1. Cs<sub>2</sub>RbTl<sub>2</sub>Br<sub>7</sub> (space group No. 139): r2SCAN+rVV10 cesium electric field gradient (V<sub>zz</sub>) -2.48 ×10²¹ V/m², Cs quadrupolar asymmetry parameter η<sub>Q</sub> 0.00, Cs quadrupolar coupling constant C<sub>Q</sub> (absolute value) 0.206 MHz, highest nuclear quadrupole resonance frequency of cesium 0.044 MHz, rubidium electric field gradient (V<sub>zz</sub>) 0.65 ×10²¹ V/m², Rb quadrupolar asymmetry parameter η<sub>Q</sub> 0.00
2. Zr2FeSi2 (space group Immm): r2SCAN meta-GGA zirconium electric field gradient (V<sub>zz</sub>) 2.06 ×10²¹ V/m², Zr quadrupolar asymmetry parameter η<sub>Q</sub> 0.72, Zr quadrupolar coupling constant C<sub>Q</sub> (absolute value) 8.75 MHz, highest nuclear quadrupole resonance frequency of zirconium 2.43 MHz, iron electric field gradient (V<sub>zz</sub>) -2.38 ×10²¹ V/m², Fe quadrupolar asymmetry parameter η<sub>Q</sub> 0.57
3. CaCuPuS<sub>3</sub> (space group No. 63): r2SCAN meta-GGA calcium electric field gradient (V<sub>zz</sub>) -1.72 ×10²¹ V/m², Ca quadrupolar asymmetry parameter η<sub>Q</sub> 0.62, Ca quadrupolar coupling constant C<sub>Q</sub> (absolute value) 1.70 MHz, highest nuclear quadrupole resonance frequency of calcium 0.349 MHz, copper electric field gradient (V<sub>zz</sub>) 1.03 ×10²¹ V/m², Cu quadrupolar asymmetry parameter η<sub>Q</sub> 0.91
4. NiMn<sub>2</sub>N<sub>2</sub> (space group No. 12): r2SCAN meta-GGA nickel electric field gradient (V<sub>zz</sub>) -4.48 ×10²¹ V/m², Ni quadrupolar asymmetry parameter η<sub>Q</sub> 0.66, Ni quadrupolar coupling constant C<sub>Q</sub> (absolute value) 17.5 MHz, highest nuclear quadrupole resonance frequency of nickel 9.37 MHz
5. YCoNi (space group Imma): r2SCAN meta-GGA yttrium electric field gradient (V<sub>zz</sub>) 1.67 ×10²¹ V/m², Y quadrupolar asymmetry parameter η<sub>Q</sub> 0.98, cobalt electric field gradient (V<sub>zz</sub>) -2.28 ×10²¹ V/m², Co quadrupolar asymmetry parameter η<sub>Q</sub> 0.73, Co quadrupolar coupling constant C<sub>Q</sub> (absolute value) 23.2 MHz, highest nuclear quadrupole resonance frequency of cobalt 4.68 MHz
6. La3Ir3Ga2 (space group Cmcm): r2SCAN meta-GGA gallium electric field gradient (V<sub>zz</sub>) 4.81 ×10²¹ V/m², Ga quadrupolar asymmetry parameter η<sub>Q</sub> 0.27, Ga quadrupolar coupling constant C<sub>Q</sub> (absolute value) 19.9 MHz, highest nuclear quadrupole resonance frequency of gallium 10.1 MHz
7. Ti4GaSi7 (space group I-4m2): r2SCAN meta-GGA gallium electric field gradient (V<sub>zz</sub>) -1.38 ×10²¹ V/m², Ga quadrupolar asymmetry parameter η<sub>Q</sub> 0.00, Ga quadrupolar coupling constant C<sub>Q</sub> (absolute value) 5.72 MHz, highest nuclear quadrupole resonance frequency of gallium 2.86 MHz
8. Na<sub>2</sub>LaPuSe<sub>4</sub> (space group No. 10): r2SCAN+rVV10 lanthanum electric field gradient (V<sub>zz</sub>) 3.67 ×10²¹ V/m², La quadrupolar asymmetry parameter η<sub>Q</sub> 0.17, La quadrupolar coupling constant C<sub>Q</sub> (absolute value) 18.3 MHz, highest nuclear quadrupole resonance frequency of lanthanum 3.91 MHz
9. CoNi2Al3 (space group P4/mmm): r2SCAN meta-GGA cobalt electric field gradient (V<sub>zz</sub>) 0.84 ×10²¹ V/m², Co quadrupolar asymmetry parameter η<sub>Q</sub> 0.00, Co quadrupolar coupling constant C<sub>Q</sub> (absolute value) 8.56 MHz, highest nuclear quadrupole resonance frequency of cobalt 1.84 MHz, nickel electric field gradient (V<sub>zz</sub>) 0.23 ×10²¹ V/m², Ni quadrupolar asymmetry parameter η<sub>Q</sub> 0.00
10. NaPb<sub>2</sub>GaO<sub>6</sub> (space group No. 146): r2SCAN meta-GGA sodium electric field gradient (V<sub>zz</sub>) 0.74 ×10²¹ V/m², Na quadrupolar asymmetry parameter η<sub>Q</sub> 0.00, Na quadrupolar coupling constant C<sub>Q</sub> (absolute value) 1.87 MHz, highest nuclear quadrupole resonance frequency of sodium 0.934 MHz, gallium electric field gradient (V<sub>zz</sub>) 0.86 ×10²¹ V/m², Ga quadrupolar asymmetry parameter η<sub>Q</sub> 0.00
11. MgTaRu<sub>2</sub> (space group No. 123): r2SCAN meta-GGA magnesium electric field gradient (V<sub>zz</sub>) 0.14 ×10²¹ V/m², Mg quadrupolar asymmetry parameter η<sub>Q</sub> 0.00, Mg quadrupolar coupling constant C<sub>Q</sub> (absolute value) 0.658 MHz, highest nuclear quadrupole resonance frequency of magnesium 0.197 MHz, tantalum electric field gradient (V<sub>zz</sub>) 5.75 ×10²¹ V/m², Ta quadrupolar asymmetry parameter η<sub>Q</sub> 0.00
12. Ca<sub>3</sub>Fe<sub>4</sub>Si<sub>4</sub> (space group No. 217): r2SCAN meta-GGA calcium electric field gradient (V<sub>zz</sub>) -5.45 ×10²¹ V/m², Ca quadrupolar asymmetry parameter η<sub>Q</sub> 0.00, Ca quadrupolar coupling constant C<sub>Q</sub> (absolute value) 5.38 MHz, highest nuclear quadrupole resonance frequency of calcium 1.15 MHz, iron electric field gradient (V<sub>zz</sub>) -4.69 ×10²¹ V/m², Fe quadrupolar asymmetry parameter η<sub>Q</sub> 0.00